Relaxed structures from a DFT study of these cases:
- C on N's site with added H near the interface of Al2O3 on GaN(0001)
- C on N's site near the interface of Al2O3 on GaN(0001)

They can include metastable forms and reference structures, such as a clean host or a free molecule. Learned potentials proposed many of the starting structures, and made any amorphous part.

A periodic cell (Al52CGa75H4N74O79, charge +1), relaxed in r2SCAN:
285
Lattice="11.4785 0 0 -0.4415 11.47 0 -0.3313 -0.3754 23.6772" pbc="T T T"
N 7.858 5.497 0.037
N 0.793 10.089 0.034
N 8.736 2.457 0.105
N 2.525 4.004 0.072
N 10.949 4.785 0.114
N 6.537 0.172 0.23
N 0.334 1.685 0.181
N 4.749 6.264 0.162
N 1.684 7.063 0.242
N 6.962 8.553 0.151
N 3.905 9.366 0.185
N 10.042 7.833 0.289
N 9.153 10.889 0.284
Ga 5.157 1.484 0.664
Ga 2.156 2.193 0.686
Ga 7.352 3.737 0.664
Ga 4.311 4.469 0.738
Ga 2.543 10.627 0.735
Ga 8.299 0.732 0.844
Ga 10.473 3.007 0.752
Ga 1.221 5.243 0.781
Ga 9.573 6.004 0.79
Ga 6.554 6.75 0.765
Ga 3.483 7.573 0.804
Ga 0.341 8.357 0.82
Ga 5.668 9.828 0.819
Ga 10.965 11.336 0.79
Ga 8.683 9.083 0.88
N 5.184 1.442 2.662
N 2.109 2.198 2.662
N 10.5 2.966 2.707
N 7.395 3.728 2.672
N 4.309 4.491 2.705
N 1.227 5.263 2.726
N 9.61 6.015 2.744
N 6.531 6.786 2.731
N 3.441 7.564 2.744
N 2.54 10.622 2.706
N 10.954 11.372 2.737
N 8.287 0.69 2.775
N 0.353 8.331 2.758
N 8.725 9.089 2.807
N 5.65 9.855 2.76
Ga 3.43 0.936 3.331
Ga 0.352 1.696 3.348
Ga 5.64 3.215 3.322
Ga 2.548 3.974 3.334
Ga 4.763 6.273 3.347
Ga 6.508 0.185 3.359
Ga 8.727 2.483 3.36
Ga 10.94 4.744 3.364
Ga 7.842 5.497 3.352
Ga 1.677 7.044 3.371
Ga 10.062 7.799 3.381
Ga 6.958 8.567 3.398
Ga 3.87 9.356 3.361
Ga 0.796 10.109 3.393
Ga 9.18 10.882 3.391
N 6.515 0.182 5.314
N 3.419 0.937 5.3
N 0.344 1.691 5.315
N 8.735 2.465 5.322
N 5.639 3.224 5.291
N 2.544 3.975 5.287
N 10.931 4.739 5.308
N 7.848 5.513 5.31
N 4.758 6.29 5.309
N 1.669 7.049 5.311
N 10.066 7.8 5.337
N 6.968 8.586 5.346
N 3.867 9.36 5.318
N 0.783 10.102 5.343
N 9.184 10.877 5.344
Ga 5.182 1.447 5.941
Ga 7.405 3.736 5.946
Ga 4.305 4.502 5.915
Ga 6.531 6.794 5.945
Ga 3.426 7.57 5.946
Ga 11.389 -0.087 5.987
Ga 8.287 0.677 5.957
Ga 2.098 2.208 5.964
Ga 10.502 2.964 5.975
Ga 1.22 5.259 5.984
Ga 9.617 6.014 5.959
Ga 0.35 8.31 5.98
Ga 8.75 9.085 5.97
Ga 5.635 9.869 5.953
Ga 2.542 10.628 5.967
N -0.071 -0.107 7.946
N 8.289 0.653 7.911
N 5.172 1.448 7.892
N 2.092 2.198 7.932
N 10.491 2.919 7.939
N 7.411 3.731 7.899
N 4.315 4.511 7.866
C 1.195 5.272 7.946
N 9.605 6.007 7.914
N 6.55 6.809 7.892
N 3.451 7.599 7.897
N 0.356 8.307 7.938
N 8.777 9.077 7.922
N 5.642 9.882 7.901
N 2.536 10.631 7.92
Ga 5.641 3.222 8.512
Ga 4.775 6.304 8.493
Ga 6.988 8.611 8.518
Ga 3.882 9.371 8.547
Ga 6.516 0.194 8.559
Ga 3.431 0.923 8.594
Ga 0.342 1.659 8.637
Ga 8.727 2.427 8.552
Ga 2.593 3.96 8.576
Ga 10.909 4.707 8.601
Ga 7.844 5.514 8.567
Ga 1.717 7.047 8.598
Ga 10.081 7.767 8.593
Ga 0.8 10.078 8.622
Ga 9.198 10.866 8.582
N 5.631 3.254 10.429
N 4.784 6.322 10.411
N 6.991 8.666 10.445
N 6.485 0.249 10.499
N 3.398 0.926 10.538
N 8.734 2.44 10.485
N 2.612 3.966 10.521
N 7.812 5.53 10.522
N 10.075 7.744 10.543
N 3.859 9.38 10.481
N 9.219 10.881 10.524
N 0.344 1.631 10.628
N 10.855 4.729 10.58
N 1.709 7.043 10.587
N 0.803 10.017 10.579
Ga 1.212 5.222 11
Ga 7.394 3.718 11.06
Ga 4.383 4.564 11.087
Ga 6.513 6.872 11.08
Ga 3.493 7.594 11.105
Ga 8.777 9.105 11.1
Ga 5.636 9.924 11.072
Ga 8.277 0.66 11.189
Ga 5.147 1.522 11.177
Ga 2.116 2.207 11.225
Ga 10.466 2.92 11.165
Ga 2.537 10.609 11.219
Ga 9.532 6.015 11.295
Ga 0.339 8.237 11.273
Ga -0.514 11.268 11.309
H 8.302 0.584 12.719
O 1.102 5.03 12.833
O 6.592 7.395 12.837
O 4.791 1.944 12.939
O 7.317 3.365 12.876
O 4.785 4.787 12.918
O 3.896 7.515 12.896
O 9.08 8.964 12.923
O 5.338 10.005 12.881
O 1.83 2.453 13.052
O 10.391 2.994 13.093
O 9.031 6.131 13.141
O -0.245 10.711 13.095
O 2.558 10.837 13.091
O 0.224 7.855 13.169
Al 8.147 7.677 13.676
Al 5.603 3.31 13.753
Al 0.502 3.6 13.801
Al 5.304 8.392 13.819
Al 8.721 2.904 13.9
Al 4.036 6.072 13.925
Al 0.843 6.379 13.942
Al 4.165 10.902 13.946
Al 10.572 9.204 14.084
Al 1.133 11.144 14.316
Al 2.836 2.405 14.538
O 8.651 1.328 14.749
O -0.286 5.23 14.826
O 2.434 6.199 14.758
Al 9.341 5.738 14.924
O 6.968 8.628 14.857
O 5.534 0.482 15.01
O 4.119 3.601 14.991
O 4.254 9.428 14.976
O 5.088 6.864 15.067
O 9.647 7.628 15.102
O 3.045 0.743 15.213
O 0.418 0.787 15.182
O 6.656 2.981 15.226
O 8.977 4.02 15.192
O 0.71 9.626 15.232
O 9.441 10.25 15.22
Al 10.144 0.507 15.374
O 1.358 3.151 15.364
Al 7.025 1.176 15.596
O 7.531 5.948 15.654
Al 7.96 9.648 15.951
Al 6.505 7.324 16.136
Al 7.458 4.228 16.293
Al 4.501 0.847 16.503
Al 2.426 6.503 16.506
Al 0.621 1.984 16.642
Al -0.152 5.076 16.634
O 7.251 11.101 16.565
Al 4.339 3.97 16.724
Al 4.073 9.167 16.667
O 10.32 1.457 16.841
O 2.592 8.225 16.846
O 0.743 6.523 16.878
Al 0.975 9.094 16.89
O 9.734 5.829 16.96
Al 9.62 7.614 17.027
O 7.969 8.275 17.087
O 6.145 1.45 17.209
O 3.806 2.373 17.272
O 5.916 4.532 17.364
O 3.221 5.218 17.412
O 5.329 8.063 17.354
O 10.763 8.91 17.435
O 0 3.569 17.513
O 3.977 10.762 17.463
O 8.498 3.828 17.777
Al 9.547 2.463 18.034
Al 7.138 0.375 18.085
O 1.51 1.402 18.122
O 1.552 9.858 18.473
Al 9.056 5.366 18.699
O 8.486 1.193 18.766
Al 3.285 2.321 18.96
O 9.693 7.225 19.003
Al 5.068 7.682 19.067
Al 10.267 9.314 19.116
Al 1.528 -0.019 19.206
Al 5.885 4.641 19.193
O 5.901 10.8 19.257
O -0.634 11.029 19.307
Al 0.305 3.474 19.387
O 2.13 3.682 19.355
Al 2.921 5.326 19.373
O 4.642 6.015 19.422
O 3.743 8.817 19.429
O 8.677 10.128 19.36
Al 4.088 10.659 19.362
O 10.558 2.203 19.503
O 10.698 4.963 19.46
O 1.665 6.647 19.452
O 3.39 0.608 19.602
Al 1.938 8.451 19.649
Al 9.858 0.507 19.682
O 4.801 3.273 19.662
O 7.526 5.214 19.703
Al -0.201 6.672 19.819
O 6.496 8.097 19.94
Al 7.108 9.692 19.868
O 0.108 8.51 20.08
O 1.575 -0.278 21.138
O 6.723 2.08 21.341
O 0.53 3.621 21.311
O 3.036 5.143 21.302
O 3.976 10.626 21.327
O 9.32 0.632 21.415
Al 5.232 2.939 21.539
O 5.799 4.769 21.529
O 2.035 8.65 21.472
O 3.403 2.288 21.553
O 8.953 3.857 21.577
Al 7.595 5.132 21.64
O 10.783 6.323 21.561
O 7.235 9.761 21.64
Al 3.162 0.46 21.669
O 8.017 6.92 21.727
O 4.827 7.644 21.744
O 10.021 9.265 21.743
Al 0.471 9.593 21.759
Al 8.339 2.132 21.89
Al 2.231 3.644 21.856
Al 10.6 4.521 21.902
Al 6.628 8.07 21.885
Al 4.474 5.897 21.974
Al 3.662 9.005 22.004
Al 9.624 7.529 22.138
Al 8.759 10.479 22.14
H -0.019 1.285 22.836
H 6.241 -0.232 22.886
H 1.35 6.718 22.899
N 3.091 0.511 23.649
N 5.259 2.864 23.649

A periodic cell (Al52CGa75H4N74O79, charge +2, net moment 1 μB), relaxed in r2SCAN:
285
Lattice="11.4785 0 0 -0.4415 11.47 0 -0.3313 -0.3754 23.6772" pbc="T T T"
N 7.858 5.498 0.043
N 0.793 10.09 0.037
N 8.735 2.46 0.109
N 2.525 4.004 0.069
N 10.947 4.788 0.111
N 6.538 0.174 0.233
N 0.333 1.687 0.18
N 4.75 6.264 0.163
N 1.684 7.065 0.242
N 6.962 8.554 0.155
N 3.905 9.366 0.184
N 10.04 7.836 0.292
N 9.152 10.892 0.286
Ga 5.155 1.484 0.663
Ga 2.155 2.193 0.681
Ga 10.473 3.011 0.749
Ga 7.35 3.74 0.665
Ga 4.309 4.47 0.734
Ga 2.542 10.627 0.732
Ga 8.297 0.736 0.844
Ga 1.22 5.244 0.774
Ga 9.573 6.008 0.788
Ga 6.552 6.752 0.765
Ga 3.482 7.575 0.8
Ga 0.339 8.36 0.818
Ga 5.666 9.829 0.818
Ga 10.964 11.338 0.787
Ga 8.682 9.088 0.879
N 5.186 1.44 2.664
N 2.112 2.194 2.659
N 10.504 2.969 2.709
N 7.399 3.728 2.676
N 4.314 4.489 2.701
N 1.231 5.262 2.723
N 9.613 6.017 2.745
N 6.532 6.787 2.732
N 3.443 7.562 2.743
N 2.542 10.619 2.706
N 10.955 11.374 2.737
N 8.289 0.693 2.778
N 0.353 8.332 2.758
N 8.725 9.092 2.808
N 5.65 9.855 2.761
Ga 3.433 0.931 3.332
Ga 0.356 1.696 3.349
Ga 5.645 3.211 3.324
Ga 2.555 3.967 3.328
Ga 4.766 6.269 3.347
Ga 6.511 0.183 3.363
Ga 8.734 2.484 3.364
Ga 10.945 4.746 3.359
Ga 7.846 5.497 3.354
Ga 1.677 7.043 3.364
Ga 10.062 7.801 3.381
Ga 6.96 8.566 3.4
Ga 3.872 9.353 3.363
Ga 0.797 10.109 3.393
Ga 9.183 10.883 3.392
N 6.521 0.179 5.316
N 3.425 0.931 5.298
N 0.349 1.693 5.316
N 8.746 2.469 5.327
N 5.647 3.22 5.291
N 2.552 3.969 5.278
N 10.937 4.746 5.31
N 7.851 5.515 5.311
N 4.758 6.286 5.308
N 1.666 7.05 5.307
N 10.063 7.804 5.337
N 6.968 8.585 5.345
N 3.866 9.351 5.321
N 0.783 10.103 5.343
N 9.187 10.879 5.344
Ga 5.186 1.444 5.943
Ga 7.409 3.737 5.948
Ga 4.311 4.495 5.914
Ga 1.235 5.257 5.949
Ga 6.529 6.794 5.946
Ga 3.424 7.561 5.94
Ga 11.39 -0.083 5.99
Ga 8.291 0.681 5.959
Ga 2.106 2.204 5.963
Ga 10.514 2.97 5.974
Ga 9.616 6.021 5.959
Ga 0.345 8.315 5.976
Ga 8.746 9.091 5.971
Ga 5.634 9.867 5.955
Ga 2.542 10.626 5.969
N -0.074 -0.096 7.948
N 8.299 0.667 7.912
N 5.177 1.442 7.891
N 2.103 2.186 7.932
N 10.531 2.959 7.943
N 7.42 3.736 7.899
N 4.324 4.5 7.864
C 1.22 5.232 7.918
N 9.598 6.025 7.916
N 6.538 6.811 7.892
N 3.415 7.559 7.897
N 0.338 8.314 7.937
N 8.764 9.089 7.922
N 5.63 9.873 7.901
N 2.531 10.622 7.92
Ga 5.65 3.215 8.514
Ga 4.77 6.289 8.498
Ga 6.98 8.612 8.524
Ga 3.868 9.362 8.55
Ga 6.519 0.192 8.559
Ga 3.438 0.914 8.597
Ga 0.356 1.664 8.649
Ga 8.736 2.443 8.556
Ga 2.609 3.94 8.582
Ga 10.857 4.752 8.646
Ga 7.831 5.522 8.573
Ga 1.671 7.103 8.632
Ga 10.058 7.789 8.602
Ga 0.791 10.091 8.629
Ga 9.197 10.874 8.589
N 5.639 3.249 10.428
N 4.783 6.315 10.413
N 6.988 8.665 10.448
N 6.49 0.244 10.497
N 3.403 0.917 10.54
N 8.745 2.446 10.483
N 2.617 3.959 10.527
N 7.814 5.532 10.524
N 10.068 7.749 10.547
N 3.853 9.369 10.478
N 9.22 10.883 10.528
N 0.351 1.631 10.633
N 10.859 4.738 10.589
N 1.698 7.034 10.582
N 0.801 10.013 10.581
Ga 1.226 5.207 11.019
Ga 7.398 3.718 11.065
Ga 4.39 4.554 11.094
Ga 6.51 6.871 11.089
Ga 3.498 7.585 11.109
Ga 8.769 9.11 11.112
Ga 5.633 9.921 11.076
Ga 8.279 0.663 11.19
Ga 5.153 1.516 11.178
Ga 2.127 2.199 11.236
Ga 10.475 2.915 11.178
Ga 2.536 10.603 11.225
Ga 9.526 6.027 11.313
Ga 0.327 8.24 11.288
Ga -0.514 11.267 11.32
H 8.305 0.596 12.72
O 1.107 5.031 12.842
O 6.589 7.399 12.841
O 4.794 1.94 12.936
O 7.321 3.362 12.875
O 4.794 4.785 12.919
O 3.89 7.509 12.896
O 9.079 8.962 12.929
O 5.326 10.007 12.88
O 1.831 2.453 13.057
O 10.393 3 13.094
O 9.028 6.132 13.146
O -0.247 10.709 13.101
O 2.552 10.832 13.091
O 0.225 7.849 13.17
Al 8.143 7.679 13.688
Al 5.606 3.305 13.756
Al 0.504 3.601 13.813
Al 5.299 8.396 13.825
Al 8.72 2.905 13.908
Al 4.041 6.067 13.93
Al 0.847 6.38 13.955
Al 4.157 10.911 13.953
Al 10.568 9.203 14.099
Al 1.133 11.137 14.325
Al 2.837 2.4 14.544
O 8.656 1.326 14.75
O -0.282 5.227 14.83
O 2.441 6.194 14.762
Al 9.344 5.739 14.932
O 6.966 8.633 14.862
O 5.541 0.484 15.011
O 4.121 3.599 14.989
O 4.251 9.433 14.978
O 5.089 6.868 15.069
O 9.648 7.631 15.105
O 3.056 0.733 15.206
O 0.424 0.782 15.197
O 6.664 2.982 15.223
O 8.98 4.023 15.196
O 0.706 9.614 15.233
O 9.441 10.252 15.227
Al 10.147 0.509 15.385
O 1.362 3.148 15.369
Al 7.031 1.176 15.6
O 7.534 5.953 15.654
Al 7.958 9.652 15.957
Al 6.505 7.327 16.14
Al 7.458 4.231 16.293
Al 4.508 0.847 16.504
Al 2.433 6.508 16.508
Al -0.144 5.089 16.64
O 7.254 11.106 16.572
Al 0.622 1.992 16.652
Al 4.335 3.97 16.723
Al 4.077 9.172 16.67
O 10.321 1.474 16.844
O 0.744 6.548 16.861
O 2.601 8.227 16.851
Al 0.973 9.076 16.891
O 9.738 5.832 16.964
Al 9.616 7.617 17.034
O 7.967 8.278 17.091
O 6.146 1.456 17.211
O 3.803 2.372 17.266
O 5.912 4.536 17.357
O 3.215 5.216 17.417
O 5.33 8.065 17.358
O 10.759 8.912 17.439
O 0.019 3.585 17.52
O 3.98 10.765 17.468
O 8.494 3.833 17.779
Al 9.534 2.464 18.041
Al 7.134 0.379 18.09
O 1.515 1.411 18.133
O 1.55 9.854 18.473
Al 9.054 5.369 18.703
O 8.482 1.194 18.775
Al 3.273 2.317 18.95
O 9.69 7.223 19.008
Al 5.068 7.684 19.069
Al 10.269 9.322 19.116
Al 1.53 -0.021 19.206
Al 5.882 4.642 19.183
O 5.902 10.802 19.261
O -0.633 11.036 19.306
Al 0.304 3.475 19.389
O 2.132 3.682 19.372
Al 2.918 5.328 19.373
O 4.64 6.016 19.427
O 1.658 6.648 19.449
O 3.743 8.818 19.44
O 8.68 10.131 19.373
Al 4.09 10.659 19.365
O 10.553 2.208 19.503
O 10.691 4.961 19.479
O 3.39 0.607 19.607
Al 9.859 0.511 19.686
O 4.8 3.273 19.658
O 7.52 5.215 19.704
Al 1.937 8.451 19.65
Al -0.205 6.676 19.825
O 6.496 8.098 19.944
Al 7.108 9.694 19.87
O 0.105 8.514 20.085
O 1.576 -0.279 21.141
O 0.526 3.615 21.317
O 3.032 5.149 21.305
O 3.979 10.628 21.332
O 9.322 0.637 21.421
O 6.717 2.073 21.351
Al 5.228 2.939 21.524
O 5.797 4.764 21.538
O 2.032 8.647 21.476
O 3.408 2.289 21.561
O 8.946 3.858 21.58
Al 7.591 5.133 21.631
O 10.784 6.329 21.569
O 7.232 9.762 21.645
Al 3.164 0.461 21.663
O 8.015 6.918 21.733
Al 2.23 3.644 21.843
O 4.829 7.644 21.751
O 10.021 9.268 21.753
Al 0.469 9.592 21.756
Al 8.338 2.134 21.888
Al 10.596 4.524 21.889
Al 6.627 8.071 21.881
Al 4.475 5.898 21.968
Al 3.662 9.005 21.996
Al 9.622 7.531 22.138
Al 8.758 10.482 22.137
H -0.021 1.288 22.836
H 6.24 -0.229 22.887
H 1.35 6.721 22.899
N 3.092 0.51 23.651
N 5.261 2.862 23.655

A periodic cell (Al52CGa75H4N74O79, charge +2, net moment 1 μB), relaxed in r2SCAN:
285
Lattice="11.4785 0 0 -0.4415 11.47 0 -0.3313 -0.3754 23.6772" pbc="T T T"
N 7.845 5.498 0.032
N 0.791 10.087 0.038
N 8.73 2.46 0.106
N 2.523 4.003 0.065
N 10.943 4.789 0.116
N 6.539 0.171 0.234
N 0.335 1.685 0.176
N 4.74 6.263 0.169
N 1.678 7.067 0.242
N 6.957 8.555 0.152
N 3.901 9.361 0.189
N 10.038 7.843 0.286
N 9.151 10.895 0.288
Ga 5.159 1.482 0.658
Ga 2.159 2.192 0.676
Ga 10.47 3.004 0.738
Ga 7.348 3.738 0.662
Ga 4.308 4.465 0.735
Ga 2.542 10.624 0.732
Ga 8.297 0.737 0.846
Ga 1.223 5.244 0.766
Ga 9.558 6.015 0.77
Ga 6.545 6.752 0.761
Ga 3.474 7.571 0.809
Ga 0.336 8.358 0.823
Ga 5.664 9.828 0.818
Ga 10.965 11.337 0.785
Ga 8.676 9.089 0.875
N 5.189 1.44 2.659
N 2.117 2.192 2.655
N 10.503 2.965 2.699
N 7.396 3.728 2.683
N 4.305 4.485 2.708
N 1.226 5.261 2.716
N 9.583 6.037 2.719
N 6.515 6.79 2.73
N 2.538 10.615 2.705
N 10.955 11.374 2.737
N 8.29 0.702 2.786
N 3.425 7.557 2.757
N 0.348 8.328 2.77
N 8.715 9.1 2.805
N 5.643 9.855 2.763
Ga 3.439 0.927 3.318
Ga 0.363 1.697 3.326
Ga 5.635 3.211 3.317
Ga 2.543 3.966 3.322
Ga 10.917 4.768 3.286
Ga 7.826 5.506 3.337
Ga 4.752 6.267 3.341
Ga 6.508 0.184 3.351
Ga 8.735 2.493 3.354
Ga 1.661 7.034 3.371
Ga 10.046 7.811 3.365
Ga 6.95 8.568 3.389
Ga 3.865 9.351 3.355
Ga 0.796 10.112 3.388
Ga 9.181 10.888 3.38
N 10.878 4.793 5.213
N 6.535 0.175 5.314
N 3.449 0.906 5.285
N 0.369 1.699 5.306
N 5.64 3.216 5.297
N 2.532 3.958 5.293
N 7.823 5.524 5.306
N 4.742 6.276 5.31
N 10.048 7.82 5.333
N 6.964 8.583 5.343
N 3.864 9.332 5.321
N 0.782 10.103 5.349
N 9.193 10.888 5.342
N 8.773 2.487 5.365
N 1.639 7.014 5.353
Ga 8.303 0.685 5.927
Ga 5.199 1.432 5.932
Ga 10.567 3.03 5.868
Ga 7.4 3.746 5.918
Ga 4.294 4.487 5.906
Ga 1.151 5.22 5.894
Ga 9.582 6.039 5.913
Ga 6.506 6.798 5.933
Ga 3.413 7.544 5.92
Ga 5.633 9.861 5.931
Ga -0.084 -0.071 5.969
Ga 2.146 2.165 5.961
Ga 0.33 8.317 5.953
Ga 8.735 9.104 5.956
Ga 2.553 10.61 5.958
C 0.874 4.424 7.749
N -0.176 3.364 7.776
N -0.073 -0.041 7.944
N 8.322 0.673 7.901
N 5.232 1.422 7.89
N 2.25 2.042 7.924
N 7.396 3.767 7.892
N 4.277 4.492 7.867
N 9.51 6.093 7.895
N 6.49 6.824 7.89
N 3.399 7.529 7.892
N 0.31 8.324 7.932
N 8.751 9.128 7.92
N 5.636 9.863 7.891
N 2.551 10.563 7.917
Ga 5.585 3.22 8.503
Ga 4.742 6.266 8.503
Ga 6.974 8.614 8.519
Ga 3.892 9.34 8.54
Ga 6.518 0.155 8.555
Ga 3.517 0.832 8.602
Ga 0.511 1.667 8.649
Ga 8.439 2.388 8.628
Ga 2.589 3.835 8.574
Ga 7.764 5.566 8.575
Ga 10.02 7.844 8.6
Ga 0.79 10.13 8.613
Ga 9.219 10.895 8.594
Ga 1.708 7.325 8.683
Ga 10.659 4.937 8.772
N 5.649 3.242 10.424
N 4.78 6.301 10.42
N 6.989 8.665 10.449
N 6.521 0.236 10.499
N 8.765 2.468 10.467
N 2.623 3.943 10.528
N 7.811 5.547 10.532
N 10.061 7.755 10.547
N 3.862 9.349 10.476
N 9.233 10.887 10.534
N 3.436 0.888 10.553
N 0.377 1.637 10.626
N 10.843 4.768 10.634
N 1.69 7.016 10.562
N 0.808 10.007 10.572
Ga 1.248 5.184 11.014
Ga 7.387 3.747 11.081
Ga 4.393 4.538 11.096
Ga 6.499 6.88 11.097
Ga 3.516 7.573 11.116
Ga 8.763 9.115 11.118
Ga 5.637 9.915 11.086
Ga 8.299 0.647 11.2
Ga 5.177 1.502 11.182
Ga 2.169 2.178 11.246
Ga 10.504 2.907 11.174
Ga 2.551 10.585 11.229
Ga 0.314 8.244 11.295
Ga -0.496 11.262 11.321
Ga 9.501 6.06 11.359
H 8.355 0.666 12.726
O 1.109 5.029 12.834
O 6.578 7.411 12.847
O 4.809 1.927 12.937
O 7.331 3.352 12.871
O 4.805 4.777 12.922
O 3.88 7.507 12.903
O 9.072 8.958 12.932
O 5.312 10.02 12.885
O 1.843 2.445 13.056
O 10.399 3 13.08
O -0.25 10.697 13.099
O 2.542 10.812 13.092
O 9.009 6.136 13.168
O 0.224 7.832 13.159
Al 8.129 7.687 13.708
Al 5.607 3.293 13.766
Al 0.514 3.597 13.816
Al 5.288 8.411 13.838
Al 8.725 2.904 13.915
Al 4.052 6.063 13.931
Al 0.854 6.373 13.96
Al 4.14 10.932 13.971
Al 10.56 9.195 14.113
Al 1.13 11.114 14.328
Al 2.842 2.383 14.549
O 8.665 1.323 14.751
O -0.273 5.218 14.829
O 2.45 6.178 14.756
O 6.959 8.643 14.87
O 5.555 0.487 15.022
O 4.13 3.581 14.992
Al 9.345 5.745 14.954
O 4.247 9.444 14.986
O 5.087 6.875 15.071
O 9.644 7.639 15.107
O 3.079 0.708 15.189
O 0.434 0.766 15.206
O 6.678 2.98 15.219
O 8.981 4.028 15.193
O 0.694 9.587 15.228
O 9.435 10.254 15.229
Al 10.156 0.508 15.394
O 1.372 3.132 15.361
Al 7.042 1.176 15.611
O 7.531 5.958 15.658
Al 7.956 9.656 15.969
Al 6.501 7.331 16.151
Al 7.455 4.234 16.297
Al 4.523 0.847 16.518
Al 2.446 6.513 16.5
Al -0.131 5.109 16.647
O 7.261 11.113 16.583
Al 0.629 1.997 16.659
Al 4.331 3.963 16.729
Al 4.08 9.181 16.681
O 10.325 1.497 16.835
O 0.744 6.592 16.818
O 2.613 8.227 16.843
Al 0.964 9.036 16.889
O 9.744 5.837 16.951
Al 9.608 7.621 17.052
O 7.959 8.278 17.093
O 6.157 1.465 17.219
O 3.801 2.364 17.268
O 5.91 4.531 17.357
O 3.204 5.209 17.406
O 5.33 8.069 17.362
O 10.745 8.92 17.44
O 0.051 3.602 17.512
O 3.99 10.771 17.476
O 8.499 3.84 17.774
Al 9.531 2.468 18.043
Al 7.137 0.384 18.104
O 1.518 1.404 18.128
O 1.542 9.841 18.463
Al 9.052 5.371 18.707
O 8.488 1.2 18.776
Al 3.281 2.315 18.963
O 9.682 7.217 18.999
Al 5.066 7.685 19.076
Al 10.273 9.337 19.121
Al 1.537 -0.027 19.2
Al 5.878 4.642 19.193
O 5.906 10.804 19.27
O -0.63 11.045 19.305
Al 0.309 3.485 19.388
O 2.136 3.68 19.369
Al 2.916 5.328 19.377
O 4.635 6.016 19.41
O 1.652 6.647 19.433
O 3.74 8.82 19.433
O 8.68 10.137 19.363
Al 4.095 10.658 19.38
O 10.56 2.216 19.493
O 10.697 4.969 19.454
O 3.39 0.601 19.605
Al 9.864 0.519 19.691
O 4.798 3.27 19.655
O 7.519 5.215 19.702
Al 1.934 8.45 19.65
Al -0.211 6.677 19.827
O 6.496 8.1 19.943
Al 7.113 9.693 19.874
O 0.1 8.51 20.081
O 1.578 -0.287 21.136
O 6.719 2.079 21.338
O 0.524 3.628 21.311
O 3.029 5.152 21.301
O 3.976 10.622 21.334
O 9.324 0.641 21.42
Al 5.229 2.937 21.537
O 5.79 4.769 21.525
O 2.03 8.641 21.473
O 3.403 2.287 21.551
O 8.947 3.861 21.576
Al 7.587 5.134 21.639
O 10.775 6.326 21.562
O 7.237 9.762 21.645
Al 3.161 0.457 21.671
O 8.013 6.921 21.729
O 4.825 7.641 21.744
O 10.021 9.273 21.744
Al 2.229 3.646 21.845
Al 0.47 9.591 21.764
Al 8.334 2.136 21.891
Al 10.594 4.524 21.905
Al 6.625 8.072 21.886
Al 4.468 5.897 21.981
Al 3.657 9 22.006
Al 9.619 7.537 22.136
Al 8.759 10.487 22.143
H -0.017 1.282 22.832
H 6.249 -0.236 22.89
H 1.348 6.73 22.899
N 3.092 0.508 23.648
N 5.257 2.863 23.65
